Computed values

We ran DFT-PBEsol on ordered In0.5Ga0.5Sb (R-3m) and found that its bulk modulus B0 is 60 GPa.

When Pd2Cd (P6_3/mmc) is calculated with DFT-PBEsol (remark: doubtful: it includes the strain energy of another functional's geometry), the formation energy is -0.12 eV atom⁻¹.

We ran DFT (LDA) on TiMo (Cmmm) and found that its density of electronic states g(E) within roughly 0.2 eV on either side of the Fermi level is 1.043 states/eV per atom, its average electron speed at the Fermi level is 5.010 10⁵ m/s, its polycrystalline shear modulus in the Voigt-Reuss-Hill approximation is 53.72 GPa and its polycrystalline Young's modulus (Hill) is 148.2 GPa.

When RbYCr2O6 (P4/mmm) (spins alternating (100) planes) is calculated with DFT-PBE, the volume is 11.2 Å3/atom.

We ran GFN1-xTB (tight binding) on InN (P-6m2) and found that its E − EZB is 400.0 meV atom⁻¹.

When GeBiSbTe4 (R3m) ((0001)-plane biaxial strain: +1.6%, cell clamped out of plane) is calculated with rVV10 (remark: doubtful: the gap is so narrow that the bands may be crossed or inverted), the theoretical energy band gap is 0.03 eV. Measurements on unstrained GeBiSbTe4 (trigonal, R-3m) find a band gap of 0.2 eV.

When HfSnSiGeO8 (I-4m2) is calculated with mBJ, the theoretical lowest direct bandgap is 4.623 eV.

We ran DFT-PBE on FeCo2S4 (C2/m) (remark: doubtful) and found that its electron spin polarization in an energy window around EF is 11.48 %.

We ran DFT-PBEsol on CaZnO2 (P3m1) and found that its D_calc is 3.966 g/cm3, its mean nearest-neighbour (NN) spacing is 2.024 Å, its a-axis lattice constant is 3.506 Å, its length of lattice vector c is 5.405 Å and its shortest distance between zinc and a neighbouring atom is 1.935 Å.

We ran DFT (LDA) on ordered W0.5Mo0.5O3 (Pmm2) ((001) in-plane biaxial strain of -1.5%) (remark: doubtful: the gap is so narrow that the bands may be crossed or inverted) and found that its theoretical lowest direct bandgap is 0.385 eV.

We ran WC on wurtzite GaSb and found that its formation energy is -0.11 eV atom⁻¹. Experimentally, GaSb (F-43m) has a formation enthalpy of -41.8 kJ/mol (298 K).

When Ag2TaNbO6 (R3) (+4.5% biaxial strain in the (0001) plane, other dimensions held) is calculated with DFT-PBEsol (remark: doubtful), the directionally averaged hole effective mass (harmonic mean) is 2.926 m_e.

We ran DFT-PBEsol on MnCoNi2 (Pmmm) (under uniaxial strain of +1% in the [001] direction, other dimensions fixed) and found that its net magnetization is 0.00 μB per atom.

When Sr2NbRuO6 (I4/m) is calculated with optB86b-vdW, the net magnetization is 0.10 μB per atom.

When M'-LuTaO4 (P2/c) ((001) in-plane biaxial strain of +2%) is calculated with DFT-PBEsol, the E_strain is 6.391 meV atom⁻¹ and the average in-plane normal stress (+ tensile, − compressive) is 4.319 GPa.

When In2AlSb3 (P-3m1) is calculated with DFT-r2SCAN, the formation energy is -0.02 eV atom⁻¹.

We ran AM05 on Hf2TiSiO8 (I-4m2) and found that its volume is 11.3 Å3/atom.

We ran DFT-PBE on K2La2Sn3O10 (I4/mmm) and found that its theoretical energy band gap is 1.53 eV.

When LaYAl2O6 (R32) (uniaxial strain ε = +3.6% along [11-20]) is calculated with DFT (LDA) (remark: doubtful: the cells may differ in a second way, such as a distortion that only some of them made, so their differences needn't come from the stated change), the theoretical lowest direct bandgap is 4.213 eV.

When Ti2HfO5 (Cm) is calculated with DFT (LDA) (remark: doubtful: it includes the strain energy of another functional's geometry), the formation energy is -3.42 eV atom⁻¹.

When CeAu4Si2 (Cmmm) ((100) in-plane biaxial strain of -1.5%) is calculated with DFT-PBE, the net magnetization is 0.10 μB per atom.

We ran DFT-r2SCAN on La2TiFeO6 (P4/mmm) and found that its density of electronic states g(E) within roughly 0.2 eV on either side of the Fermi level is 0.264 states/eV per atom, its electron spin polarization in an energy window around EF is -55.01 % and its max. atomic spin moment ms is 3.660 Bohr magnetons.

We ran DFT-PBEsol on NiCo2As2Cl2 (Cm) and found that its a-axis lattice constant is 11.41 Å, its unit cell dimension b is 6.622 Å, its length of lattice vector c is 6.972 Å, its D_calc is 6.020 g/cm3, its mean nearest-neighbour (NN) spacing is 2.208 Å and its β angle of the conventional unit cell is 123.7 °.

We ran DFT-PBEsol on Ir5CoAl6 (Cmmm) and found that its density of electronic states g(E) within roughly 0.4 eV on either side of the Fermi level is 0.262 states/eV per atom, its electron spin polarization in an energy window around EF is 20.59 % and its max. atomic spin moment ms is 0.578 Bohr magnetons.

We ran PET-MAD-S 1.6 (machine-learned potential) on HfS2 (I4_1/amd) and found that its relative total energy (P42/nmc phase taken as zero) is -168.5 meV atom⁻¹.

We ran DFT-PBEsol on Ti3Mo3Ga4 (Amm2) and found that its formation energy is -0.33 eV atom⁻¹.

We ran DFT-PBEsol on a nanosheet of GeSb2SeTe3 (in-plane εxx = εyy = +1%) (remark: doubtful) and found that its valence band maximum below the vacuum level is 4.81 eV.

When Sr2MgGe2O7 (P-421m) (+1% uniaxial strain along [001]) is calculated with DFT-PBE (remark: doubtful), the directionally averaged hole effective mass (harmonic mean) is 5.622 m_e.

When CrTi2HfN4 (P2/m) (+1.6% biaxial strain in the (001) plane) is calculated with PET-OMat-S (machine-learned potential), the volume is 10.2 Å3/atom.

When GeBiSb3Se7 (P3m1) is calculated with DFT (LDA) (remark: doubtful), the polycrystalline shear modulus in the Voigt-Reuss-Hill approximation is 33.05 GPa, the polycrystalline Young's modulus (Hill) is 81.47 GPa, the C11 is 108.1 GPa, the C12 is 27.79 GPa, the C13 is 32.49 GPa and the C33 is 65.55 GPa.

We ran DFT-PBE on Sc2InGaO6 (R3) and found that its theoretical energy band gap is 3.37 eV.

When ordered Hf0.25Zr0.75O2 (P-42m) is calculated with SevenNet-0+D3(BJ) (machine-learned potential), the formation energy is -3.46 eV atom⁻¹.